## 4H-SiC, interstitial fluorine atom adjacent to boron incorporated on the carbon sublattice, polytype: 4H, site: C (k), charge: +1, electron spin: 1/2, symmetry: ~Cs
PBEsol on HSE06 geometries results
net spin on all the B atoms: 0.31 electrons
net spin on all the C atoms: 0.42 electrons
net spin on all the F atoms: 0.04 electrons
net spin on all the Si atoms: 0.23 electrons

## c-BN, oxygen incorporated on the nitrogen sublattice, charge state 0, total spin 1/2, approximate point group Td (-43m)
r²SCAN on HSE06 geometries results
remark: this charge is never the stable one; may not be the lowest state of this charge; not fully relaxed; the cell is far too small for this state
net spin on all the B atoms: 0.77 electrons
net spin on all the N atoms: 0.21 electrons
net spin on all the O atoms: 0.02 electrons